With TASK, we obtain for a near-interface H-decorated B_C defect in the polar-face SiO2/4H-SiC stack (6.4 Å into the 4H-SiC from its (0001) silicon-face interface with SiO2 (interface 1)) (remark: one site in one model; the passivant doesn't stay bonded at the defect; the same calculation in HSE06 missed its lab check) a 0/-2 CTL referenced to the 4H-SiC VBM of 2.54 eV.